Calculated properties

According to rev-vdW-DF2, a sheet of GaSe has an electron affinity of 4.2 eV. According to PBE+D3(BJ), a sheet of MoSTe (two layers, parallel, S over Te) (remark: doubtful) has an electron affinity of 3.3 eV. At the r2SCAN level, a sheet of MoS₂ (bilayer, 180° twist, S above a hollow site) shows an electron affinity of 4.2 eV. At the LDA level, a sheet of MoTe₂ (180°-twisted bilayer, Te-on-Mo stacking) shows an electron affinity of 4.0 eV. At the LDA level, a sheet of Sb2SeTe2 (two layers, parallel, Te over Sb) (remark: doubtful) shows an electron affinity of 5.0 eV. According to r²SCAN+D3(BJ), a sheet of InGaSe2 (two layers, parallel, Se over Se) (remark: doubtful) has an electron affinity of 4.6 eV. At the PBE+D3(BJ) level, a sheet of ZrSSe (2L, parallel, top-layer Se over bottom-layer Zr) (remark: doubtful) shows an electron affinity of 5.3 eV. At the HSE06 level, a sheet of InTe (180°-twisted bilayer, Te-on-Te stacking) shows an electron affinity of 3.7 eV. According to PBEsol+D3, a sheet of SnZnTe₂ (bilayer, 180° twist, Te above a hollow site) (remark: doubtful) has an electron affinity of 5.4 eV. According to PBEsol, a sheet of WS₂ has an electron affinity of 3.8 eV. According to PBE+D3(BJ), a sheet of BiInSeTe₂ (remark: doubtful) has an electron affinity of 4.8 eV. According to HSE06, a sheet of InS has an electron affinity of 4.2 eV. At the LDA+SOC level, a sheet of SiSSe (180°-twisted bilayer, Se-on-Si stacking) (remark: doubtful) shows an electron affinity of 5.8 eV. According to RPBE+D3, a sheet of Bi₂Te₃ (2L, parallel, top-layer Te over bottom-layer Bi) has an electron affinity of 4.3 eV. At the HSE06 level, a sheet of BiSbSe₃ (untwisted bilayer, Se over a subsurface Se site of the other layer) (remark: doubtful) shows an electron affinity of 5.0 eV. At the HSE06 level, a sheet of Bi₂SeTe₂ shows an electron affinity of 4.4 eV. At the LDA level, a sheet of BiSbSeTe₂ (2L, parallel, top-layer Te over bottom-layer Sb) shows an electron affinity of 4.7 eV. According to HSE06, a sheet of HgGeSe₂ (180°-twisted bilayer, Se-on-Se stacking) (remark: doubtful: the smearing may have much effect on the result) has an electron affinity of 5.7 eV. At the r2SCAN level, a sheet of Bi2Se2Te (two layers, parallel, Se over Te) shows an electron affinity of 4.7 eV. At the LDA level, a sheet of SnS₂ (2L, parallel, top-layer S over bottom-layer Sn) shows an electron affinity of 5.7 eV. At the rev-vdW-DF2 level, a sheet of SnBiSbS₄ (bilayer, 180° twist, S above subsurface S) (remark: doubtful) shows an electron affinity of 5.3 eV. At the PBE+D3(BJ) level, a sheet of InGaSSe (2L, parallel, top-layer Se over bottom-layer S) (remark: doubtful) shows an electron affinity of 4.9 eV. At the PBE+D3(BJ) level, a sheet of InSe (180°-twisted bilayer, Se-on-Se stacking) shows an electron affinity of 4.5 eV. At the RPBE level, a sheet of WSeTe (bilayer, 180° twist, Se above a hollow site) (remark: doubtful) shows an electron affinity of 3.0 eV.